First-principles data

transition-state theory on rev-vdW-DF2//r2SCAN+rVV10 run on pristine Ru(0001), reaction Rh(acac)3 → C15H20O6Rh* + H* (by C-H scission; Rh(acac)3 = tris(acetylacetonato)rhodium) at a full inhibitor layer of (dimethylamino)trimethylsilane (bound by SiMe3(NMe2) → SiC5H14N* + ½ H2; 1.9 per nm²), less one molecule per cell,, supercell area 1.57 nm², p_gas = 10 Pa (remark: not checked against measurements; a higher saddle may lie on the way; an unconfirmed saddle; assumes that the H is carried off; with estimated vibrations) finished: log10 of the net rate per site in s⁻¹ at 150 °C, ignoring competing reactions = 4.1, log10 of the net rate per site in s⁻¹ at 250 °C, ignoring competing reactions = 4.1, log10 of the net rate per site in s⁻¹ at 350 °C, ignoring competing reactions = 4.0
transition-state theory on r2SCAN+rVV10 run on bare TiN(100), reaction [CH3O3S]* + MoCl5 → Cl* + [CH3O3S]MoCl4* at a full inhibitor layer of methanesulfonic acid (bound by MeSO3H → CH3SO3* + ½ H2; 5.6 per nm²), 1.78 nm² cell, gas at 10 Pa (remark: not checked against measurements; from a constrained structure, not a true saddle; with estimated vibrations) finished: log10 of the reaction probability per impingement at T = 400 °C = -32.2
transition-state theory on r2SCAN+rVV10 run on amorphous SiO2 with 4.1 OH per nm², reaction O-H* + MoCl5 → O-MoCl4* + HCl at a full inhibitor layer of (dimethylamino)dimethyl(3,3,3-trifluoropropyl)silane (bound by SiMe2(C2H4CF3)(NMe2) + H* → SiC5H10F3* + C2H7N; 2.1 per nm²), 1.45 nm² cell, gas at 10 Pa (remark: not checked against measurements; an unconfirmed saddle; one patch of a glass that a learned potential made; the slab has a lower form; with estimated vibrations) finished: log10 of the net rate per site in s⁻¹ at 250 °C, ignoring competing reactions = -5.4, log10 of the net rate per site in s⁻¹ at 400 °C, ignoring competing reactions = -4.4, log10 of the net rate per site in s⁻¹ at 550 °C, ignoring competing reactions = -3.6
transition-state theory on rev-vdW-DF2//r2SCAN+rVV10 run on Si(100)-(2×1), with one NH2 and one H on each dimer, and every NH2 on the same side of the row, RuO4 adsorbed, 1.18 nm² cell (remark: not checked against measurements; a lower, reacted state exists; an electron probably moves on adsorption) finished: kB T² d ln k_des/dT for molecular desorption at 250 °C = 0.58 eV, lg(k_des/s⁻¹), molecular desorption, T = 150 °C = 7.8, lg(k_des/s⁻¹), molecular desorption, T = 250 °C = 9.1, lg(k_des/s⁻¹), molecular desorption, T = 350 °C = 10.0, lg(k_des/s⁻¹), molecular desorption, T = 450 °C = 10.6
transition-state theory on optB88-vdW//r2SCAN+rVV10 run on bare cubic-phase TaN(100) with a distortion, reaction [C5H4N]* + MoO2Cl2 → Cl* + [C5H4N]MoO2Cl* at a full inhibitor layer of pyridine (bound by pyridine → C5H4N* + ½ H2; 5.2 per nm²), supercell area 1.54 nm², p_gas = 10 Pa (remark: not checked against measurements; a higher saddle may lie on the way; from a constrained structure, not a true saddle; its electronic state is in doubt; the adsorbed precursor is ionized, so this holds only at about one per cell; the ideal slab's distortion is peculiar to this cell; the reference layer relaxed to a lower form; the top is only an upper limit; the top may be a constrained point on the way into the layer; with estimated vibrations) finished: log10 k_fwd (k_fwd in s⁻¹, adsorbed reactant) at 400 °C = -16.4
transition-state theory on r2SCAN+rVV10 run on chlorinated monoclinic HfO2(-111), with 2.3 terminal Cl and 6.9 bridging Cl per nm², tricarbonyl(trimethylenemethane)ruthenium adsorbed, 1.31 nm² cell, gas at 10 Pa (remark: not checked against measurements; includes the strain of a crowded layer) finished: common logarithm of the fraction of sites occupied by the intact molecule at equilibrium at 250 °C, disregarding reactions = -8.9
transition-state theory on optB88-vdW//r2SCAN+rVV10 run on clean TiC(100), MoOCl4 adsorbed, supercell area 1.21 nm², p_gas = 10 Pa (remark: not checked against measurements) finished: common logarithm of the fraction of sites occupied by the intact molecule at equilibrium at 250 °C, disregarding reactions = 0.0
r2SCAN+rVV10 run on W-terminated WC(0001), bare, bis(cyclopentadienyl)ruthenium adsorbed, 0.88 nm² supercell (remark: a lower, reacted state exists; the adsorbed molecule has a nearly broken bond) finished: Δμz of the cell on adsorption, with z along the outward normal and positive meaning positive end outward = 1.12 e Å, work-function shift on adsorption = -2.33 eV, zero-point energy correction to the adsorption energy = -0.18 eV, entropy change upon adsorption within the harmonic approximation, T = 250 °C, p = 1 bar = -203 J/(mol K)
transition-state theory on optB88-vdW//r2SCAN+rVV10 run on clean β-Mo2N-type tetragonal W2N(001), reaction Ru(tmm)(CO)3 → C7H5O3Ru* + H* (by C-H scission, on the surface's metal atoms; Ru(tmm)(CO)3 = tricarbonyl(trimethylenemethane)ruthenium), supercell area 1.46 nm², p_gas = 10 Pa (remark: r2SCAN+rVV10 missed its lab check on sticking probabilities; its electronic state is in doubt; the adsorbed molecule has a nearly broken bond; the slab has a lower form) finished: activation energy for reaction out of the adsorbed state from the Arrhenius equation at 250 °C = 0.52 eV, log10 k_fwd (k_fwd in s⁻¹, adsorbed reactant) at 250 °C = 8.0
r2SCAN+rVV10 run on bare NiSi(010) slab cut from the Pnma cell with b as its shortest edge, reaction Ru(EtCp)2 → Ru(EtCp)* + EtCp* (Ru(EtCp)2 = bis(ethylcyclopentadienyl)ruthenium) at a full inhibitor layer of (dimethylamino)trimethylsilane (bound by SiMe3(NMe2) → SiC5H14N* + ½ H2; 0.9 per nm²), 1.13 nm² supercell (remark: not checked against measurements; the slab has a lower form) finished: reaction energy from the separated reactants to the adsorbed products = -1.50 eV
transition-state theory on HSE06-D3(BJ)//r2SCAN+rVV10 run on a-InGaZnO4 (6.9 OH/nm²), reaction O-H* + Hf(MeCp)2Me(OMe) → O-Hf(MeCp)2Me* + MeOH (Hf(MeCp)2Me(OMe) = methoxo(methyl)bis(methylcyclopentadienyl)hafnium), supercell area 1.16 nm², p_gas = 10 Pa (remark: r2SCAN+rVV10 missed its lab check on sticking probabilities; one patch of a glass that a learned potential made; the slab has a lower form; with estimated vibrations) finished: activation energy for reaction out of the adsorbed state from the Arrhenius equation at 250 °C = 0.42 eV, log10 k_fwd (k_fwd in s⁻¹, adsorbed reactant) at 250 °C = 9.7, lg(k_rev/s⁻¹), T = 250 °C = 5.1, log10 of the reaction probability per impingement at T = 250 °C = 0.0
HSE06-D3(BJ)//r2SCAN+rVV10 run on Mo native oxide, modeled as a-MoO3 with 4.1 OH/nm², reaction [C6H6N]* + Ru(tmm)(CO)3 → [C6H6N]Ru(tmm)(CO)2* + CO (Ru(tmm)(CO)3 = tricarbonyl(trimethylenemethane)ruthenium) at a full inhibitor layer of aniline (bound by aniline + OH* → C6H6N* + H2O; 2.7 per nm²), less one molecule per cell,, 1.46 nm² supercell (remark: not checked against measurements; a structure isn't fully relaxed; from a constrained structure, not a true saddle; one patch of a glass that a learned potential made) finished: apparent barrier (transition state vs. separated reactants) = 1.18 eV, activation barrier from the adsorbed state = 2.27 eV
optB88-vdW//r2SCAN+rVV10 run on pristine W(110), reaction Mo(cht)(CO)3 → C10H7MoO3* + H* (by C-H scission; Mo(cht)(CO)3 = tricarbonyl(cycloheptatriene)molybdenum) at a full inhibitor layer of pyridine (bound by pyridine → C5H4N* + ½ H2; 4.7 per nm²), 1.48 nm² supercell (remark: not checked against measurements; the inhibitors move aside, over an unknown barrier; the reference layer relaxed to a lower form) finished: apparent barrier (transition state vs. separated reactants) = 2.30 eV, activation barrier from the adsorbed state = 3.05 eV, transition-state energy difference between the inhibited and uninhibited surfaces (inhibited − uninhibited, each at its best site) = 7.01 eV
rev-vdW-DF2//r2SCAN+rVV10 run on pristine Cu(111), reaction Hf(NMe2)4 → Hf(NMe2)3* + NMe2* (Hf(NMe2)4 = tetrakis(dimethylamido)hafnium) at a full inhibitor layer of 1,3-diisopropylimidazol-2-ylidene (bound by IiPr → IiPr*; 1.3 per nm²), 1.48 nm² supercell (remark: not checked against measurements; the inhibitors move aside, over an unknown barrier) finished: reaction energy from the separated reactants to the adsorbed products = 1.27 eV
transition-state theory on rev-vdW-DF2//r2SCAN+rVV10 run on Mo(110)-(2×1)-O (0.5 ML, threefold hollow sites), reaction MoO2Cl2 → MoO2Cl* + Cl* at a full inhibitor layer of butanethiol (bound by BuSH → C4H9S* + ½ H2; 5.0 per nm²), supercell area 1.82 nm², p_gas = 10 Pa (remark: not checked against measurements; from a constrained structure, not a true saddle; the inhibitors move aside, over an unknown barrier; the product can fall back, so it assumes a further step that takes 1 s; the top may be a constrained point on the way into the layer; with estimated vibrations) finished: log10 of the net rate per site in s⁻¹ at 250 °C, ignoring competing reactions = -17.7, log10 of the net rate per site in s⁻¹ at 400 °C, ignoring competing reactions = -17.0, log10 of the net rate per site in s⁻¹ at 550 °C, ignoring competing reactions = -16.6
optB88-vdW//r2SCAN+rVV10 run on a-Al2O3 (7.2 OH/nm²), reaction O-H* + Ru(acac)3 → O-Ru(acac)2* + Hacac (Ru(acac)3 = tris(acetylacetonato)ruthenium), 2.22 nm² supercell (remark: not checked against measurements; one patch of a glass that a learned potential made; other bonds change too; the product isn't quite the equation's; the slab has a lower form) finished: net reaction energy with reactants and products at infinite separation = 0.65 eV
transition-state theory on HSE06-D3(BJ)//r2SCAN+rVV10 run on Si0.5Ge0.5(100) with OH on each dimer's Si and H on its Ge, on alternate sides of the row, reaction MoCl5 → MoCl4* + Cl* (opening one of the surface's Si-Ge bonds), supercell area 1.22 nm², p_gas = 10 Pa (remark: r2SCAN+rVV10 missed its lab check on sticking probabilities; its electronic state is in doubt; one random arrangement of the alloy; the product can fall back, so it assumes a further step that takes 1 s; with estimated vibrations) finished: log10 of the net rate per site in s⁻¹ at 150 °C, ignoring competing reactions = 2.6, log10 of the net rate per site in s⁻¹ at 250 °C, ignoring competing reactions = 4.0, log10 of the net rate per site in s⁻¹ at 350 °C, ignoring competing reactions = 3.9, log10 of the net rate per site in s⁻¹ at 450 °C, ignoring competing reactions = 2.3
transition-state theory on ωB97M-V//r2SCAN+rVV10 run on amorphous Si3N4 with 4.3 NH2 and 4.3 NH per 100 Å² of surface, (1,3-cyclohexadiene)(methylcyclopentadienyl)iridium adsorbed, supercell area 1.16 nm², p_gas = 10 Pa (remark: not checked against measurements; one patch of a glass that a learned potential made; the slab has a lower form) finished: common logarithm of the fraction of sites occupied by the intact molecule at equilibrium at 250 °C, disregarding reactions = -4.8
transition-state theory on optB88-vdW//r2SCAN+rVV10 (no better than guessing on published processes) run on Si(100)-(2×1) with one OH and one H on each dimer, all OH on the same side of the row, versus amorphous SiO2 with 4.1 OH per nm², initial uptake of tetrakis(ethylmethylamido)hafnium with no inhibitor, precursor pressure of 10 Pa (remark: r2SCAN+rVV10 missed its lab check on sticking probabilities; first steps on ideal surfaces, not a film's selectivity; one patch of a glass that a learned potential made; the slab has a lower form; this approach missed its lab check on selectivity; uptake on SiO2 may be too high; uptake on hydroxylated Si may be too high) finished: base-10 logarithm of the ratio of the uptake rate on hydroxylated Si to that on SiO2 at 150 °C = 0.0, base-10 logarithm of the ratio of the uptake rate on hydroxylated Si to that on SiO2 at 250 °C = 0.0, base-10 logarithm of the ratio of the uptake rate on hydroxylated Si to that on SiO2 at 350 °C = 0.0
r2SCAN+rVV10 run on disordered RuO2 layer on Ru(0001), with 3.8 OH per nm² (a model of ruthenium's native oxide), HfCl4 adsorbed on a full inhibitor layer of butanethiol (bound by BuSH + OH* → C4H9S* + H2O; 3.8 per nm²), less one molecule per cell,, 1.57 nm² cell (remark: not checked against measurements; includes a rearrangement of the surface; its electronic state is in doubt; one patch of a glass that a learned potential made; the reference layer relaxed to a lower form) finished: energy change on adsorption of the intact molecule (negative if bound) = -1.76 eV
r2SCAN+rVV10 run on 4H-SiC(0001):H (one Si–H bond per topmost Si), reaction Ru(dmbd)(CO)3 → Ru(dmbd)(CO)2* + CO (Ru(dmbd)(CO)3 = tricarbonyl(2,3-dimethylbutadiene)ruthenium), 0.98 nm² supercell (remark: this method missed its lab check on barriers; on the hexagonally stacked one of this polytype's two terraces) finished: activation barrier from the adsorbed state = 1.76 eV, apparent barrier (transition state vs. separated reactants) = 1.31 eV
transition-state theory on rev-vdW-DF2//r2SCAN+rVV10 run on pristine Rh(111), bis(ethylcyclopentadienyl)ruthenium adsorbed, 0.99 nm² supercell (remark: this method missed its lab check on desorption; crowded by its periodic images; its electronic state is in doubt; r2SCAN+rVV10's magnetism here may be an artefact; the adsorbed molecule has a nearly broken bond) finished: kB T² d ln k_des/dT for molecular desorption at 250 °C = 2.27 eV, lg(k_des/s⁻¹), molecular desorption, T = 150 °C = -8.6, lg(k_des/s⁻¹), molecular desorption, T = 250 °C = -3.4, lg(k_des/s⁻¹), molecular desorption, T = 350 °C = 0.1, lg(k_des/s⁻¹), molecular desorption, T = 450 °C = 2.6
r2SCAN+rVV10 run on hydroxylated wurtzite ZnO(0001), with 5.6 bridging OH per nm², reaction O-[C3H9Si]* + MoCl5 → O-MoCl4* + [C3H9Si]Cl at a full inhibitor layer of (dimethylamino)trimethylsilane (bound by SiMe3(NMe2) + H* → SiC3H9* + C2H7N; 2.8 per nm²), 1.44 nm² cell (remark: not checked against measurements; a surface atom is drawn up, over an unknown barrier; may be too low, as electrons probably enter the slab's coarsely sampled conduction band; other bonds change too; the polar slab has an unscreened field) finished: reaction energy from the separated reactants to the adsorbed products = -2.16 eV, net reaction energy with reactants and products at infinite separation = -2.14 eV
HSE06-D3(BJ)//r2SCAN+rVV10 run on hydroxylated rutile SnO2(110), with 4.7 terminal OH and 4.7 bridging OH per nm², reaction O-[C3H9Si]* + MoCl5 → O-MoCl4* + [C3H9Si]Cl at a full inhibitor layer of (dimethylamino)trimethylsilane (bound by SiMe3(NMe2) + H* → SiC3H9* + C2H7N; 2.3 per nm²), 1.29 nm² cell (remark: not checked against measurements; from a constrained structure, not a true saddle; sensitive to the slab's thickness) finished: apparent barrier (transition state vs. separated reactants) = 2.36 eV, activation barrier from the adsorbed state = 2.88 eV
r2SCAN+rVV10 run on amorphous Ta2O5 with 4.7 OH·nm⁻² following the surface reaction O-H* + Ru(dmpd)2 → O-Ru(dmpd)* + Hdmpd, reaction Ru(dmpd)* + H2 → RuH(dmpd)* + H* (with that H on an atom that held the fragment), 1.27 nm² supercell (remark: not checked against measurements; a lower path may exist; an unconfirmed saddle; one patch of a glass that a learned potential made; the precursor's own reaction is doubtful; the slab has a lower form) finished: apparent barrier (transition state vs. separated reactants) = 0.68 eV